Computed values

According to HSE06, O7 P2 Zn2 (P-1) has a calculated min. direct gap of 6.43 eV, a ρ of 4.05 g/cm^3 and an energy relative to competing phases of 21 meV per atom. As measured, O7 P2 Zn2 (α, C2/c) has a density of 4.1 g/cm³ (directly measured density).
At the PBEsol level, B6 Ba4 Be2 Cl2 I1 Na1 O18 Zr2 (P42nm) shows a G-modulus of 25 GPa and a Young's modulus of 66 GPa.
According to r2SCAN, F1 O2 V1 (Cc) has a ρ of 3.48 g/cm^3, an energy relative to competing phases of 54 meV per atom and an energy of cohesion of 5.40 eV/atom.
According to r2SCAN+rVV10, MgSn4Te5 (I4/m) has a ΔHf of -0.41 eV/atom.
According to HSE06, As1 In1 Na1 Sb3 (Pnma) has a calculated bandgap energy of 0.70 eV.
At the r2SCAN+rVV10 level, Cu1 Ge1 Mg4 Pd3 Sb3 (R3m) shows a bulk modulus K of 89 GPa.
At the r2SCAN level, Al1 N2 Si1 Ti4 (Pmmn) shows a volume per atom of 12.6 Å³ per atom.
According to r2SCAN, CdGeP2 (Pna21) has a G-modulus of 39 GPa and a Young's modulus of 99 GPa.
At the r2SCAN level, ScZr4C4O (I4/m) shows a bulk modulus K of 217 GPa.
At the r2SCAN+U level, B1 Mn1 Nb1 O5 (P-1) shows a magnetic moment of 0.00 μ_B/atom.
According to HSE06, Ba1 Mn1 O3 (Pnma) has a ΔHf of -2.31 eV/atom.
At the r2SCAN level, Cu2 Se4 W1 (I-42m) shows a G-modulus of 14 GPa and a Young's modulus of 35 GPa.
At the r2SCAN level, AgCuSb2S4 (P21/m) shows a volume per atom of 22.4 Å³ per atom.
According to LDA, NbMo4N3 (C2/m) has a volume per atom of 11.3 Å³ per atom.
At the r2SCAN level, Er1 Hg2 Mg1(211) surface (Fm-3m) shows an electron work function of 3.70 eV.
According to r2SCAN+rVV10, Cs2 S1 Te2 (Pnma) has a ΔHf of -0.96 eV/atom.